Simulation summary

Rh(Me-amd)(CO)2 adsorbed on Rh(111) precovered with 5.7 NH per nm², 1.57 nm² cell, Me-amd: N,N'-dimethylacetamidinate | rev-vdW-DF2 | adsorbate net charge from Bader charge analysis -0.38 e | work-function difference between the surface with and without the adsorbate -0.25 eV | harmonic ν_max of the adsorbate 3051 1/cm